Within r2SCAN, AuPd2Mg3La3 in P-62m is found to have a reflectance dip wavelength of 400 nm and a reflectance at the dip minimum of 43 %. silver antimony telluride in P4/mmm was studied in r2SCAN+rVV10, where its reflectance dip wavelength equals 400 nm and its reflectance at the dip minimum equals 31 %. Within r2SCAN, Sn4Pt3PdLa2 in P-4m2 is found to have a reflectance dip wavelength of 460 nm and a reflectance at the dip minimum of 35 %. RhNi2Mg8 in C2/m was studied in r2SCAN, where its reflectance dip wavelength equals 580 nm and its reflectance at the dip minimum equals 54 %. Within r2SCAN, Zn6Ag2Cu in Cmmm is found to have a reflectance dip wavelength of 520 nm and a reflectance at the dip minimum of 66 %. La4SrP5 in Immm was studied in r2SCAN+rVV10, where its reflectance dip wavelength equals 440 nm and its reflectance at the dip minimum equals 26 %. Within r2SCAN, Al4NbZr in F-43m is found to have a reflectance dip wavelength of 730 nm and a reflectance at the dip minimum of 48 %. Within r2SCAN, Y6BiP2S3 in C2/m is found to have a reflectance dip wavelength of 690 nm and a reflectance at the dip minimum of 15 %. AuPdYbSi2 in I-4m2 was studied in r2SCAN, where its reflectance dip wavelength equals 420 nm and its reflectance at the dip minimum equals 36 %. Within r2SCAN, Al2Cu3Lu in Cmmm is found to have a reflectance dip wavelength of 480 nm and a reflectance at the dip minimum of 43 %. Within r2SCAN, Au7K4Ge2 in R-3m is found to have a reflectance dip wavelength of 590 nm and a reflectance at the dip minimum of 40 %. Within r2SCAN, Al2NiCa in Cmcm is found to have a reflectance dip wavelength of 550 nm and a reflectance at the dip minimum of 44 %. Within r2SCAN, NbVGaC in P63mc is found to have a reflectance dip wavelength of 690 nm and a reflectance at the dip minimum of 46 %. PdIrBa2Ge in P4/nmm was studied in r2SCAN, where its reflectance dip wavelength equals 460 nm and its reflectance at the dip minimum equals 34 %. Zn2Cu3Nb in P4/mmm was studied in r2SCAN, where its reflectance dip wavelength equals 560 nm and its reflectance at the dip minimum equals 38 %. Within r2SCAN, SnAu2CaGe in P4/nmm is found to have a reflectance dip wavelength of 600 nm and a reflectance at the dip minimum of 40 %.